First-principles data

Calculations on BeB2S4 in I-4, tetragonal with r²SCAN yield a volume of 14.1 Å³/atom.
With r2SCAN+rVV10, we obtain for HgCdSiTe4 in P-421m a volume of 33.7 Å³/atom.
Calculations on SrLaNi3As3O in P4/nmm, tetragonal with r²SCAN yield a volume of 17.9 Å³/atom.
With r²SCAN, we obtain for Ba3Ca2Ge3 in I-42m, tetragonal a volume of 33.7 Å³/atom.
Calculations on CsLiBeCl4 in I-4, tetragonal with r2SCAN+rVV10 yield a volume of 28.5 Å³/atom.
With r2SCAN+rVV10, we obtain for Cd7Se6Cl2 in Pm, monoclinic a volume of 28.9 Å³/atom.
Calculations on Na2PdAs2 in Cmcm with r²SCAN yield a volume of 22.8 Å³/atom.
Calculations on PbTh2O2 in I4/mmm with r²SCAN yield a volume of 21.1 Å³/atom.